First-principles data

perovskite BaTiO3 with 2 Er substituting for Ti and 1 O vacancy per 8 formula units, lowest arrangement found, stress-free, space group P1, pseudocubic axes a ≤ b ≤ c; PBEsol (remark: not checked against measurements); lattice constant a: 4.072 Å; lattice constant b: 4.075 Å; lattice constant c: 4.101 Å; volume per formula unit: 68.06 Å³; mean bond angle at the anions that join octahedra: 170.1 degrees; largest deviation of a cell angle from 90°: 0.2 degrees
ZrO2:(Sr,Ta) in the polar Pca2₁ phase, on 6.25% and 12.5% of cation sites respectively, stress-free, one quasi-random Zr26Ta4Sr2O64 cell; r2SCAN+rVV10 (remark: not checked against measurements); lattice constant a: 5.281 Å; lattice constant b: 5.069 Å; lattice constant c: 5.121 Å
sphalerite-type Al0.75Sc0.25N with 4.17% Si occupancy of the cation sites and 4.17% C occupancy of the anion sites, stress-free, one quasi-random Al34Sc12Si2C2N46 cell; r²SCAN (remark: not checked against measurements); lattice constant a: 4.496 Å
Be/Hf co-substituted wurtzite GaN with cation-site fractions of 16.7% Be and 16.7% Hf, stress-free, one quasi-random Ga32Be8Hf8N48 cell; r²SCAN (remark: not checked against measurements); lattice constant a: 3.207 Å; lattice constant c: 5.087 Å